DFT results

Ge DB (Ge_2Si back-bonded) near SiO2/relaxed Si0.25Ge0.75(001), 0.5 Å into the Si0.25Ge0.75 from interface 2, total charge 0, reaction: Ge• + H2O → Ge-OH + H by LC-ωPBE (remark: one path at one site in one model; the released atom ends up bonded, not free; an end point may not be fully relaxed; more than one step, with one saddle converged; the path dips below its end; not checked against measurements) -> reverse reaction barrier 0.29 eV
4H-SiC (P63mc), rhodium interstitial (Rh_i), 4H polytype, charge +2, spin 1/2, about Cs symmetry, nucleus: C with 4 Si at 1.86 to 2.01 Å and 1 Rh at 2.22 Å, 2.22 Å from the atom with the most spin by HSE06 hybrid DFT -> ¹³C Fermi contact term a 46.6 MHz, axial component b of the carbon-13 hyperfine tensor (A∥ = a + 2b) 6.76 MHz, N↑ − N↓ in the atom's Voronoi cell 0.069 electrons, Ns↑ − Ns↓ in the atom's PAW sphere 0.007 electrons, site-projected net spin of p character (PAW sphere) 0.032 electrons
wurtzite-phase Al0.67Sc0.33N (0001) layer between two grounded Ru (0001) contacts, 8 cation planes thick, ordered alloy with zigzag chains of the rarer cation, hcp Ru strained to fit the film, abrupt single-domain model, with 2/3 N added for each outermost cation at its top interface by TASK on r²SCAN+rVV10 geometries (remark: not checked against measurements; such voltages were far off in lab checks, mostly with the wrong sign) -> built-in voltage Vbi (top minus bottom electron barrier, D = 0) 0.82 V
galena (PbS) (Fm-3m), Si on Pb's site by r²SCAN+rVV10 -> nearest-neighbour Si–S distance, charge state +2 2.13 Å, Si displacement from the ideal lattice site, charge state +2 0.81 Å
amorphous In-Ga oxide (In:Ga = 1:1), O atom (bonded to 1 In and 2 Ga at 1.89 to 2.10 Å), defect-free, quenched sample 6 by r2SCAN meta-GGA (remark: such values missed their lab check; a learned potential made the glass) -> NQCC C_Q for ¹⁷O 5.94 MHz, asymmetry parameter η of the electric field gradient tensor 0.71
HCOOH(ads) → COOH(ads) + H(ads) on the Pt(111) surface by r²SCAN+rVV10//rev-vdW-DF2 (remark: not checked against measurements) -> surface reaction energy ΔE, each adsorbate in its own cell -0.68 eV
Janus monolayer SiGeTe2 of SnS type with Si–Te in the top sublayer and Ge–Te in the bottom sublayer, with the polar displacement along the diagonal, on its own relaxed lattice by r2SCAN meta-GGA (remark: not checked against measurements; the gap closes away from the polar form, so it's sensitive to the k-mesh; the gap closes, so it's sensitive to the k-mesh) -> total energy minus that of the polar form 41.12 meV per 4-atom cell
(101) surface of α-cristobalite SiO2 with 4.9 Q³ silanols per nm², reaction O-Sn(NMe2)3* + N2H4 → O-Sn(NMe2)2(NHNH2)* + HNMe2 (co-reactant's ligand exchange; following O-H* + Sn(NMe2)4 → O-Sn(NMe2)3* + HNMe2; the grafted Sn is bonded to one O of the surface), A_cell = 1.63 nm² by HSE06-D3(BJ)//r²SCAN+rVV10 with a ωB97M-V cluster correction (remark: not checked against measurements) -> pre-reaction adsorption energy (negative = energetically favorable) -0.78 eV, reaction energy with reactants and products at infinite separation -0.07 eV, reaction energy ΔE from non-interacting reactants to adsorbed products, desorption not included -0.68 eV, E_des of the gas-phase product 0.61 eV